Compound; Case; Method; Remark; Log10 of the rate constant of the reaction from the adsorbed state in s⁻¹ (250 °C)
methyl-terminated amorphous SiO2 with residual OH (2.8 Si-CH3 and 1.4 OH per nm²), a model of SiOCH; "reaction O-H* + Ru(tmm)(CO)3 → O-Ru(CO)3(tmm·H)* (Ru(tmm)(CO)3 = tricarbonyl(trimethylenemethane)ruthenium) at a full inhibitor layer of octylphosphonic acid (bound by OctPO3H2 + OH* → PC8H18O3* + H2O; 0.7 per nm²), lateral cell area 1.45 nm², under 10 Pa of gas"; transition-state theory on optB88-vdW//r²SCAN+rVV10; "not checked against measurements; one patch of a glass that a learned potential made; the slab may have a lower form; with estimated vibrations"; -11.2
amorphous Si3N4, surface groups: 4.3 NH2/nm² + 4.3 NH/nm²; "reaction Ru(tmm)(CO)3 → Ru(tmm)(CO)2* + CO (Ru(tmm)(CO)3 = tricarbonyl(trimethylenemethane)ruthenium) at a full inhibitor layer of HCOOH (bound by HCOOH + NH2* → CHO2* + NH3; 4.3 per nm²), less one molecule per cell,, lateral cell area 1.16 nm², under 10 Pa of gas"; transition-state theory on optB88-vdW//r²SCAN+rVV10; "not checked against measurements; an unconfirmed saddle; its edge-sharing tetrahedra may be unusually reactive; one patch of a glass that a learned potential made; the slab has a lower form; with estimated vibrations"; -1.3